Simulation summary

compound; space group; theory; remark; specific surface energy [J/m2]
(110)-oriented cubic Rh2Si surface; Fm-3m, cubic; r²SCAN; -; 2.0
(010)-oriented monoclinic PdRb6Ge4Cl24 surface; Cm, monoclinic; r2SCAN+rVV10; -; 0.2
(110)-oriented orthorhombic ZnBaCl2F2 surface; Cmc21, orthorhombic; r²SCAN; perhaps lowered by a distortion; 0.3
(110)-oriented tetragonal Pd2MnSc surface; P4/mmm, tetragonal; r²SCAN; -; 1.3